Calculated properties

formula & space group & method & result \\
\hline
WAl12 & Im-3, no. 204 & TM & D(E) averaged from about 0.4 eV below to about 0.4 eV above E_F 0.342 states/eV per atom \\
CuMnZrS4 & Imma, no. 74 & DFT (PBEsol) & formation energy from the elements -0.96 eV/atom \\
ZnPb4Te2Se3 & Cm, no. 8 & HSE06 hybrid DFT & formation energy from the elements -0.50 eV/atom \\
YRhC & P4_2/mmc, no. 131 & HSE06 hybrid DFT & calculated electronic band gap 0.00 eV \\